DFT results

r²SCAN gives Nd3CuAl5 (Imma) a density of 5.60 g/cm³, an energy above competing phases of 12 meV/atom and a states at Fermi level of 0.51 per eV per atom.
r²SCAN+rVV10 predicts that B2 IrAl(211) surface (Pm-3m, #221) has a work function of 4.69 eV.
r²SCAN predicts that YRhIrSi₂ (P4/nmm, #129) has a density of 8.96 g/cm³, an energy above competing phases of 7 meV/atom, a cohesive energy of 6.39 eV/atom and a states at Fermi level of 0.40 per eV per atom.
r²SCAN predicts that CaLa₂PtGe₂ (Pnma, #62) has a density of 6.87 g/cm³, an energy above competing phases of 41 meV/atom and a cohesive energy of 4.90 eV/atom.
r²SCAN gives Ir₃PtB(0001) surface (P-3m1, #164) a work function of 5.63 eV.
HSE06 defect energies in mass-action equilibrium predicts that CuScO₂ doped to 10^20.2 cm⁻³ with magnesium, grown at 500 °C in 10^−0.5 bar of hydrogen with anion and copper shares of 1 and 0.5 respectively, and subsequently annealed at 250 °C (remark: hydrogen from H2 or its compound with the anion, whichever gives it the lower chemical potential) has a log10 of the solubility per cm³ of 18.37 and a supersaturation of 0.507 eV.
HSE gives three-coordinated O vacancy next to the Sr dopant in HfO₂ (Δμ(O) = −3.9 eV) (remark: Fermi level 2 eV below the conduction edge) a formation energy of 2.73 eV.
r²SCAN+rVV10 gives ScAl₂Te₄ (R-3m, #166) a density of 4.66 g/cm³, an energy above competing phases of 84 meV/atom, a cohesive energy of 3.85 eV/atom and a states at Fermi level of 0.43 per eV per atom.
GGA-PBE gives RbBaNi4As4 (P4/mmm) a volume of 21.2 Å³/atom.
r²SCAN predicts that Li4MgZnO4 (P-3m1) has a volume of 8.5 Å³/atom.
r²SCAN+rVV10 gives SrThOS2 (P4/nmm) a density of 6.19 g/cm³ and a cohesive energy of 6.35 eV/atom.
r²SCAN+rVV10 predicts that K₂Cd₂O₃ (P2₁/c, #14) has an energy of formation of -1.32 eV/atom.
r²SCAN+rVV10 gives the (101) surface of MoS3 (P21/m) (remark: perhaps lowered by a distortion) a surface energy of 0.26 J/m2.
HSE gives ilmenite NaBiO₃ (R-3, #148) a theoretical band gap of 2.79 eV. When it is measured, the band gap is 2.6 eV.
r²SCAN predicts that KVO₂(OH)₂ (Fdd2, #43) has an electron self-trapping energy of 1.39 eV, a depth of the self-trapped electron's level of 3.48 eV and a depth of the level of an electron self-trapped on V of 3.48 eV.
Our DFT code (PBEsol) gives 20 nm of Si with 1×10²¹ cm⁻³ As on 1×10¹⁷ cm⁻³ Ga, after 0.05 s at 1150 °C a drive-in of 3.28 nm, a sheet resistance of 332 Ω/sq, a slope at the junction of 0.312 nm/decade and an active dopant at the surface of 16.9 10¹⁹ cm⁻³.
Our DFT code (r²SCAN) gives GaSe grown at 510 °C with anion share 1, incorporating 30% InSe and 10^16.3 cadmium atoms per cm³ a log10 of the holes per cm³ of 16.23, an acceptor level of 0.105 eV and a supersaturation of -0.0360 eV.
VASP (PBEsol with hybrid band edges) gives Cd-doped GaS (10^17.68 cm⁻³) grown at 900 °C with an anion share of 0.77 a log10 of the holes per cm³ of 9.087, a log10 of the compensating charge per cm³ of 17.64, a log10 of the solubility per cm³ of 17.92 and a supersaturation of -0.0897 eV.
r²SCAN gives SmPt2B2C (I4mm) a density of 11.91 g/cm³, an energy above competing phases of 508 meV/atom and a states at Fermi level of 0.42 per eV per atom.
GGA-PBE predicts that CsRh₂Pb₂ (I4/mmm, #139) has a density of 8.34 g/cm³, an energy above competing phases of 87 meV/atom, a cohesive energy of 3.65 eV/atom and a states at Fermi level of 0.52 per eV per atom.
r²SCAN+rVV10 gives NaInGeO4 (Pnma) a density of 5.17 g/cm³, an energy above competing phases of -18 meV/atom and a cohesive energy of 4.72 eV/atom.
r²SCAN+rVV10 predicts that Y₆H₈Se₅ (R3m, #160) has a density of 5.24 g/cm³, an energy above competing phases of 76 meV/atom, a cohesive energy of 4.48 eV/atom and a states at Fermi level of 0.08 per eV per atom.
HSE06 defect energies with mass action predicts that Sb-doped MoTe₂ (10^20.1 cm⁻³) grown at 800 °C with an anion share of 0 (remark: an upper limit) has a log10 of the compensating charge per cm³ of 12.
r²SCAN gives PrNiSb (P6₃/mmc, #194) a volume of 23.1 Å³/atom.
r²SCAN predicts that PrHoAl4 (P6/mmm) has a volume of 21.9 Å³/atom.
r²SCAN predicts that PdPtGe(001) surface (Pnma, #62) has a work function of 4.77 eV.
r²SCAN gives Si: the Si(001) surface with 2 Br and 1 H added, and 2 Si removed, structure c214f3 an energy from the start of -3.30 eV.
r²SCAN predicts that SrNiC2 (Amm2) has an energy of formation of -0.19 eV/atom.
r²SCAN predicts that MgMo2O7 (P21) has a theoretical least direct gap of 4.26 eV.
Our DFT code (r²SCAN) predicts that Ta-doped WS₂ (10^20.4 cm⁻³) grown at 600 °C with an anion share of 0.3 (remark: an upper limit) has a log10 of the compensating charge per cm³ of 12.
r²SCAN+rVV10 gives TlAlF₆ (R-3, #148) a hole mass in the heaviest direction of 3.76 mₑ, a holes' distance to the next band at their edge of 0.13 eV, an electrons' least distance to the next band, among the states near their edge of 5.00 eV and a holes' least distance to the next band, among the states near their edge of 0.06 eV.
r²SCAN (on a learned potential's structures, which DFT didn't relax again where its forces were small, with any size correction from that potential's own relaxations) gives double perovskite Sr2AlTaO6 (Fm-3m) (ion: Cu, by: interstitial, directions: 1) a migration barrier for interstitial Cu of 1.35 eV.